First-principles data

rVV10 predicts that ZrTe2 (zirconium ditelluride) (space group R-3m) (under 3 GPa pressure) has a density of states within about 0.2 eV of the Fermi level of 0.330 states/eV per atom and a mean Fermi velocity of 5.387 10⁵ m/s.

PBEsol gives Al1 Ir2 Si1 Sr2 (space group P4mm) (-4.5% (001) biaxial strain) a density of states within about 0.2 eV of the Fermi level of 0.711 states/eV per atom, an energy relative to the unstrained cell of 54.18 meV/atom and a mean in-plane stress, positive in tension of -7.366 GPa.

PBEsol gives Bi1 Hg4 P2 Rb1 (space group R-3m) a density of states within about 0.2 eV of the Fermi level of 0.188 states/eV per atom, a shear modulus (Hill average) of 12.98 GPa, a Young's modulus (Hill average) of 34.88 GPa, an elastic constant C11 of 74.52 GPa, an elastic constant C12 of 34.85 GPa and an elastic constant C13 of 19.56 GPa.

vdW-DF-cx gives SnGe4 (space group Imma) (-1.2% biaxial strain in the (100) plane) a density of states within about 0.2 eV of the Fermi level of 0.040 states/eV per atom.

r2SCAN predicts that Cr2 Ir1 (space group Cmcm) ([100], [010] shear strain component = +3.38%) has a density of states within about 0.2 eV of the Fermi level of 1.028 states/eV per atom, an energy relative to the unstrained cell of 6.288 meV/atom and a shear stress of 4.766 GPa.

PBEsol predicts that Al1 Cr6 Ge1 (space group Pm-3) (in the unit cell of Mo6AlGe) has a density of states within about 0.2 eV of the Fermi level of 1.017 states/eV per atom.

r2SCAN gives YScPdZn (space group Amm2) a density of states within about 0.2 eV of the Fermi level of 0.828 states/eV per atom, a mean Fermi velocity of 3.185 10⁵ m/s, a Drude plasma energy (mean over directions) of 3.682 eV and a resistivity times mean free path, ρλ (mean over directions) of 13.83 10⁻¹⁶ Ω m².

MS-B86bl predicts that Al2 C1 Y6 (space group Fm-3m) (in the unit cell of Y6Al2O) has a density of states within about 0.2 eV of the Fermi level of 0.651 states/eV per atom.

r2SCAN+SOC predicts that Ge1 Hf2 (space group I4/mcm) has a density of states within about 0.2 eV of the Fermi level of 0.368 states/eV per atom.

r2SCAN gives Nb1 Ta2 W5 (space group I4/mmm) a density of states within about 0.2 eV of the Fermi level of 0.478 states/eV per atom.

rVV10 predicts that Au2 In2 Sb1 Sn1 (space group P-4m2) has a density of states within about 0.2 eV of the Fermi level of 0.438 states/eV per atom.

r2SCAN predicts that Al4 In1 La2 Sn3 (space group Amm2) (remark: doubtful: it relaxed to a cell whose proportions differ from the given one's by over 8%) has a density of states within about 0.2 eV of the Fermi level of 0.423 states/eV per atom.

HSE06 gives Si1 Ti1 Zr1 (space group I4/mmm) ((001) in-plane biaxial strain of +2.4%, no out-of-plane cell relaxation) a density of states within about 0.2 eV of the Fermi level of 0.779 states/eV per atom, an energy relative to the unstrained cell of 18.70 meV/atom and a mean in-plane stress, positive in tension of 6.810 GPa.

rVV10 gives SnSeTe (space group P-3m1) (on the lattice of TiSeTe) a density of states within about 0.2 eV of the Fermi level of 0.461 states/eV per atom.

AM05 gives ScTeSe (space group Cm) a density of states within about 0.2 eV of the Fermi level of 0.352 states/eV per atom.

HSE06 gives Nb2W2RuC5 (space group P3m1) a density of states within about 0.2 eV of the Fermi level of 0.276 states/eV per atom.

r2SCAN+SOC gives Ge3 Pb2 Si1 (space group Cm) (under 4 GPa pressure) a density of states within about 0.2 eV of the Fermi level of 0.058 states/eV per atom.

HSE06 gives Al4 Ga3 In1 La2 (space group Amm2) a density of states within about 0.2 eV of the Fermi level of 0.445 states/eV per atom.

LDA (VWN) predicts that cubic Laves phase LaNi2 has a density of states within about 0.2 eV of the Fermi level of 0.587 states/eV per atom.

HSEsol+SOC gives Au1 Cd1 Ni2 (space group P4/mmm) (ε_[100] = -0.5%, uniaxial) a density of states within about 0.2 eV of the Fermi level of 0.351 states/eV per atom and a mean Fermi velocity of 6.211 10⁵ m/s.

PBEsol gives C1 Er3 In1 (space group Pm-3m) (in the unit cell of Er3InO) (remark: doubtful) a density of states within about 0.2 eV of the Fermi level of 2.864 states/eV per atom.

PBEsol+SOC predicts that Mn1 P1 Pd5 (space group P4/mmm) has a density of states within about 0.2 eV of the Fermi level of 0.292 states/eV per atom, a largest spin moment on one atom of 3.919 μB and a largest orbital moment on one atom, in size of 0.010 μB.

rVV10 predicts that Au1 Mg1 Ta2 (space group P4/mmm) has a density of states within about 0.2 eV of the Fermi level of 0.733 states/eV per atom and a mean Fermi velocity of 4.494 10⁵ m/s.

PBEsol predicts that Ni3 S1 (space group Cmcm) (+1.5% (001) biaxial strain) has a density of states within about 0.2 eV of the Fermi level of 1.031 states/eV per atom, an energy relative to the unstrained cell of 3.471 meV/atom and a mean in-plane stress, positive in tension of 3.138 GPa.

HSEsol gives B2 nickel monoaluminide (space group Pm-3m) ([001], [110] shear strain component = +4.5%) a density of states within about 0.2 eV of the Fermi level of 0.293 states/eV per atom, a mean Fermi velocity of 9.790 10⁵ m/s, an energy relative to the unstrained cell of 9.266 meV/atom and a shear stress of 5.784 GPa.

optB88-vdW gives Au1 Sc1 Zn2 (space group Fm-3m) a density of states within about 0.2 eV of the Fermi level of 0.304 states/eV per atom and a mean Fermi velocity of 6.514 10⁵ m/s.

r2SCAN gives CdCN2 (cadmium cyanamide) (space group R-3m) a density of states within about 0.2 eV of the Fermi level of 0.135 states/eV per atom.

HSE06 predicts that Ba2RuZnO6 (space group Fm-3m) (+1% uniaxial strain along [111]) (remark: not the ground state; doubtful: the run may have ended in a false, metastable or unconverged electronic or spin state) has a density of states within about 0.2 eV of the Fermi level of 0.315 states/eV per atom and an energy relative to the unstrained cell of -4.793 meV/atom.

WC predicts that Bi2 Mn2 Sr1 (space group P-3m1) (in the unit cell of CaMn2Bi2) has a density of states within about 0.2 eV of the Fermi level of 0.943 states/eV per atom, a spin polarisation near the Fermi level of -53.23 % and a largest spin moment on one atom of 4.221 μB.

optB88-vdW gives Cu4 Ga2 Zr3 (space group P-62m) a density of states within about 0.2 eV of the Fermi level of 0.586 states/eV per atom.

r2SCAN gives Cu4 Er1 Pd1 (space group F-43m) a density of states within about 0.2 eV of the Fermi level of 1.682 states/eV per atom, a spin polarisation near the Fermi level of -66.26 % and a largest spin moment on one atom of 2.782 μB.

TM predicts that alpha-Sn (space group Fd-3m) (-2.4% biaxial strain in the (001) plane) has a density of states within about 0.2 eV of the Fermi level of 0.041 states/eV per atom, an energy relative to the unstrained cell of 10.26 meV/atom and a mean in-plane stress, positive in tension of -1.824 GPa.